Task: estimate the PBEsol result for orthorhombic AlInN2 [Cmmm, #65] (on the lattice of ScInN2) (remark: without LO-TO splitting).
Answer: highest Γ-point phonon frequency 601 cm-1

Task: estimate the PBEsol result for trigonal BAlSb2 [P3m1, #156] (remark: without LO-TO splitting).
Answer: highest Γ-point phonon frequency 540 cm-1